{"formula": "Ba3Si6O12N2", "sg": "P-3", "case": "temperature: 300", "xc": "HSE06", "lattice part of the thermal conductivity parallel to c at 300 K (Boltzmann transport theory, HSE06 hybrid DFT) [W/(m·K)]": 1.62}
{"formula": "LiCaSb", "sg": "Pnma", "case": "temperature: 300", "xc": "HSE06", "lattice part of the thermal conductivity parallel to c at 300 K (Boltzmann transport theory, HSE06 hybrid DFT) [W/(m·K)]": 2.77}